{"compound": "an O vacancy with added F near the interface of amorphous HfO2 on amorphous InGaZnO4", "system": "2.4 Å into the amorphous InGaZnO4 from interface 1", "method": "r2SCAN", "remark": "one site in one model; includes a wider rearrangement of the stack; a lower structure may be missing; not checked against measurements", "Eb(F) referenced to F interstitial 5.0 Å inside a-InGaZnO4, bound > 0, EF = EV of a-InGaZnO4 [eV]": 1.42, "F binding energy relative to interstitial F 5.0 Å into a-InGaZnO4, positive if bound, EF at midgap of a-InGaZnO4 [eV]": 1.42, "energy to release F to an interstitial site 5.0 Å into amorphous InGaZnO4, Fermi level at the CBM of amorphous InGaZnO4 [eV]": 1.42}